We ran HSE06//r²SCAN+rVV10 on initially clean amorphous InGaZnO4 after adsorption of 7.7 HBr/nm² (simulation cell with a 1.16 nm² cross-section parallel to the surface) (remark: a rebuilt layer, which a real surface needn't reach; one patch of a glass that a learned potential made) and found that its E_VBM − E_vac for the upper half of the slab is -7.54 eV and its LUMO level of the upper half of the slab relative to vacuum is -4.46 eV.
When initially bare β-Si3N4(10-10), after replacing 3.0 N per nm² by 3 Cl each (1.32 nm² cell) is calculated with r²SCAN+rVV10 (remark: a rebuilt layer, which a real surface needn't reach; this coverage is unstable against its neighbours, or a lower structure was missed), the E_VBM − E_vac for the upper half of the slab is -6.97 eV and the LUMO level of the upper half of the slab relative to vacuum is -2.51 eV.
We ran HSE06//r²SCAN+rVV10 on 4H-SiC(0001), with one H on each top Si atom, after replacing 6.1 H per nm² by F (0.98 nm² cell) (remark: on the hexagonally stacked one of this polytype's two terraces; r2SCAN+rVV10 missed its lab check on level shifts) and found that its E_VBM − E_vac for the upper half of the slab is -7.98 eV and its LUMO level of the upper half of the slab relative to vacuum is -4.36 eV.
When the surface of amorphous HfO2, initially clean, on which O atoms at an areal density of 0.8 nm⁻² have each been replaced with 2 Br (simulation cell with a 1.20 nm² cross-section parallel to the surface) is calculated with HSE06//r²SCAN+rVV10 (remark: one patch of a glass that a learned potential made), the E_VBM − E_vac for the upper half of the slab is -7.80 eV and the LUMO level of the upper half of the slab relative to vacuum is -2.83 eV.
We ran HSE06//r²SCAN+rVV10 on AlN(10-10), with one NH2 on each top Al and one H on each top N, after adsorbing 4.3 HCl per nm² (simulation cell with a 0.93 nm² cross-section parallel to the surface) and found that its E_VBM − E_vac for the upper half of the slab is -8.20 eV and its LUMO level of the upper half of the slab relative to vacuum is -3.37 eV.
We ran HSE06//r²SCAN+rVV10 on initially clean amorphous Al2O3 after adsorption of 14.4 HCl/nm² (simulation cell with a 1.11 nm² cross-section parallel to the surface) (remark: a rebuilt layer, which a real surface needn't reach; one patch of a glass that a learned potential made) and found that its E_VBM − E_vac for the upper half of the slab is -8.57 eV and its LUMO level of the upper half of the slab relative to vacuum is -2.98 eV.
We ran r²SCAN+rVV10 on anatase-phase TiO2(101) slab, bare at the start, after O → 2 Br replacement at 2.6 O sites per nm² (simulation cell with a 1.16 nm² cross-section parallel to the surface) and found that its E_VBM − E_vac for the upper half of the slab is -7.33 eV and its LUMO level of the upper half of the slab relative to vacuum is -5.82 eV.
We ran HSE06//r²SCAN+rVV10 on Si0.5Ge0.5(100)-(2×1) with one H per dimer atom, after Cl substitution of 6.5 H per nm² (simulation cell with a 1.23 nm² cross-section parallel to the surface) (remark: one random arrangement of the alloy; r2SCAN+rVV10 missed its lab check on level shifts) and found that its E_VBM − E_vac for the upper half of the slab is -6.58 eV and its LUMO level of the upper half of the slab relative to vacuum is -4.90 eV.